Task: estimate the Stillinger-Weber (force field) result for Zn<sub>3</sub>S<sub>2</sub>Te (I-4m2) (under biaxial strain of -1.5% in the (001) plane).
Answer: energy relative to the unstrained cell 4.536 meV/atom and mean in-plane stress, positive in tension -2.124 GPa

When unstrained CdS (sphalerite, F-43m) is measured, the band gap is 2.42 eV (298 K).
Q: What does GW (G0W0@PBE) give for hawleyite (CdS) (+1.5% uniaxial strain parallel to [001])?
A: The calculated smallest direct gap is 1.899 eV.

Q: What does DFT (PBEsol) give for GaAl<sub>2</sub> (P-3m1)?
A: The formation energy is 0.01 eV/atom.

Task: estimate the PBE+D3(BJ) result for Bi<sub>2</sub>OSI<sub>2</sub> (P-4m2).
Answer: density 7.455 g/cm³, mean distance to the nearest neighbour 2.866 Å, lattice constant a 4.297 Å, lattice constant c 8.685 Å and mean distance from the I site to its 13 nearest neighbours 3.759 Å

Task: estimate the DFT (PBEsol) result for AuCuI<sub>2</sub> (R3m).
Answer: formation energy -0.14 eV/atom

Task: estimate the PET-MAD-S 1.6 (machine-learned potential) result for MgPbZn3S5 (R3m).
Answer: volume 22.6 Å³/atom

Q: What does DFT (PBE) give for Na<sub>3</sub>ScCl<sub>6</sub> (P2<sub>1</sub>/c) (remark: without LO-TO splitting)?
A: The highest zone-center phonon frequency is 304 cm-1.

Task: estimate the DFT (PBEsol) result for Heusler VMn<sub>2</sub>Al (Fm-3m) (remark: doubtful).
Answer: volume 11.8 Å³/atom